Simulation summary

Compound	Symmetry	Case	Method	Workfunction [eV]
KCuScTe3	Cmcm	(010) facet	r²SCAN	2.72
Hf2NbIn	Cmcm	(110) facet	r²SCAN	4.06
YWC2	Pnma	(102) surface	r²SCAN	3.27
Li4Sn	R-3m	(10-11) surface	r²SCAN	2.82
La2Pt4Ga3	Cmce	(041) facet	r²SCAN	3.51
Cu7S4	Pnma	(010) facet	r²SCAN	5.38
Nb3Ga2	P4/mbm	(210) surface	r²SCAN	4.22
ScHfRh2	Fm-3m	(111) facet	r²SCAN	3.30
SrZnBi2	I4/mmm	(118) facet	r²SCAN	3.48
AcIr2In2	I4/mmm	(101) facet	r²SCAN+rVV10	3.25
NiAuGa4	P4/mmm	(001) surface, no spin	r²SCAN	4.47
SrNiSn2	Cmcm	(001) surface, no spin	r²SCAN+rVV10	3.87
MnP-type NiGe	-	(001) facet, treated as non-magnetic	r²SCAN+rVV10	4.61
D03 TaW3	-	(331) facet	r²SCAN	4.41
RhTe2	Pa-3	(110) surface	r²SCAN	4.82
Dy2NiAs2	P6_3/mmc	(10-12) facet, treated as non-magnetic	r²SCAN	2.77
ZrPd6Zn	P4/mmm	(201) facet	r²SCAN	4.55
Hf4ZrN6	C2/m	(131) facet	r²SCAN	2.53
Zr3Ge2	P4/mbm	(211) surface	r²SCAN	3.73
L21 Co2ZrAl	-	(110) facet	r²SCAN	4.12
FeAl3Si2	I4cm	(100) facet, treated as non-magnetic	r²SCAN	4.33
CaZnAl3	I4mm	(100) surface	r²SCAN	3.95
BaHg2O3	Immm	(110) facet	r²SCAN	4.34
Zr6ZnO	P-1	(1-11) surface	r²SCAN	3.67
LaHg2Te	Cmcm	(131) facet	r²SCAN+rVV10	3.28
CaPdGe2	Cmcm	(110) facet	r²SCAN	3.31
Mo3S4	R-3	(11-20) facet	r²SCAN	5.48
Th4B2C5	C2/m	(310) facet	r²SCAN	2.58
LiMg2Ag2	Cmcm	(131) facet	r²SCAN	3.53
SrNi2As2	I4/mmm	(103) facet, treated as non-magnetic	r²SCAN	3.77
In3Te2	R-3m	(01-15) facet	r²SCAN	4.33
V5Ge3	I4/mcm	(100) facet	r²SCAN	3.54